Simulation summary

[PET-MAD-S 1.6 (machine-learned potential)] LiMg7 (space group Im-3m): Voigt–Reuss–Hill shear modulus = 17.89 GPa, aggregate Young's modulus Y (VRH) = 45.91 GPa, elastic stiffness constant C11 = 40.66 GPa, elastic stiffness constant C12 = 32.57 GPa, elastic stiffness constant C44 = 42.19 GPa, maximum zone-centre vibrational frequency of the computational cell = 299.8 1/cm
[GGA-PBEsol] Mg2CdO3 (space group P21/m): Voigt–Reuss–Hill shear modulus = 82.92 GPa, aggregate Young's modulus Y (VRH) = 209.9 GPa, VRH Poisson's ratio = 0.266, polycrystalline longitudinal sound velocity = 6.904 km s⁻¹, polycrystalline shear wave velocity = 3.898 km s⁻¹, θ_D^el = 587.6 K